First-principles data

Within r²SCAN, the (10-10) Nb6CN2 surface (P-31m) (13.8 Å film) is found to have a mean distance to the closest neighbouring atom of 2.126 Å, a z_max − z_min of the slab's atomic positions of 12.31 Å and a minimum distance between any two atoms of 2.000 Å. Within r²SCAN, the (101) Y5RhAu4 surface (P4/mmm) (10.3 Å film) is found to have a mean distance to the closest neighbouring atom of 2.913 Å, a z_max − z_min of the slab's atomic positions of 9.748 Å and a minimum distance between any two atoms of 2.677 Å. the (11-20) Zr2VC surface (P6_3/mmc) (8.0 Å film) was studied in r²SCAN (remark: doubtful), where its mean distance to the closest neighbouring atom equals 2.264 Å, its z_max − z_min of the slab's atomic positions equals 6.581 Å and its minimum distance between any two atoms equals 2.132 Å. Within r²SCAN, the (110) MgZrZn2 surface (P4/mmm) (6.5 Å film) is found to have a mean distance to the closest neighbouring atom of 2.814 Å, a z_max − z_min of the slab's atomic positions of 4.803 Å and a minimum distance between any two atoms of 2.759 Å. Within r²SCAN, the (001) surface of Cr4SnS8 (F-43m) (15.0 Å film) is found to have a mean distance to the closest neighbouring atom of 2.367 Å, a z_max − z_min of the slab's atomic positions of 12.99 Å and a minimum distance between any two atoms of 2.278 Å. Within r²SCAN, the (010) Hf2Nb2CN2 surface (Imm2) (4.5 Å film) is found to have a mean distance to the closest neighbouring atom of 2.178 Å, a z_max − z_min of the slab's atomic positions of 2.733 Å and a minimum distance between any two atoms of 2.114 Å. Within r²SCAN, the (100) SrMgZnGe2 surface (I-4m2) (4.4 Å film) is found to have a mean distance to the closest neighbouring atom of 2.670 Å, a z_max − z_min of the slab's atomic positions of 3.441 Å and a minimum distance between any two atoms of 2.499 Å. Within GGA-PBEsol, a (100) surface slab of FeIr2Rh (about 8 Å thick ({110} on the underlying tetragonal axes), with Ru for the outermost Fe) is found to have a mean distance to the closest neighbouring atom of 2.579 Å, a thickness between the outermost atoms of 5.578 Å and a substituent–host nearest-neighbor distance in the film of 2.602 Å. The (11-20) surface of Ir2RhCo3 (P3m1) (6.6 Å film) was studied in GGA-PBEsol, where its mean distance to the closest neighbouring atom equals 2.422 Å, its z_max − z_min of the slab's atomic positions equals 5.171 Å and its minimum distance between any two atoms equals 2.288 Å. the (11-20) MnFePdNi surface (P3m1) (3.8 Å film) was studied in GGA-PBEsol, where its mean distance to the closest neighbouring atom equals 2.418 Å, its z_max − z_min of the slab's atomic positions equals 2.864 Å and its minimum distance between any two atoms equals 2.318 Å. Within HSE, the (010) surface of SrCa3Ge2 (Pmc21) (9.0 Å film) is found to have a mean distance to the closest neighbouring atom of 2.993 Å, a z_max − z_min of the slab's atomic positions of 7.705 Å and a minimum distance between any two atoms of 2.935 Å. Within GGA-PBEsol, a (0001) surface slab of BaPb3 (about 14 Å thick, with In for the outermost Pb) is found to have a mean distance to the closest neighbouring atom of 3.358 Å, a thickness between the outermost atoms of 11.24 Å and a substituent–host nearest-neighbor distance in the film of 3.262 Å.